{"formula": "PtFe", "sg": "Pm-3m, cubic", "xc": "rSCAN", "remark": "not the ground state", "density of states within about 0.2 eV of the Fermi level [states/eV per atom]": 1.099, "mean Fermi velocity [10⁵ m/s]": 3.583, "spin polarisation near the Fermi level [%]": -74.12, "largest spin moment on one atom [μB]": 3.236, "expt.": "PtFe (chemically ordered): ordered moment 2.8 μB (for Fe, neutron diffraction)"}
{"formula": "PtCoFe", "sg": "P3m1, trigonal", "xc": "DFT-LDA", "density of states within about 0.2 eV of the Fermi level [states/eV per atom]": 1.227, "mean Fermi velocity [10⁵ m/s]": 2.659, "spin polarisation near the Fermi level [%]": -63.50, "largest spin moment on one atom [μB]": 2.643}